DFT results

Crystal, Symmetry, Theory, Mean Bader charge (Ca) [e], Mean Bader charge (Pt) [e], Mean Bader charge (F) [e]
CaPtF6, C2/m, r²SCAN, 1.73, 2.09, -0.64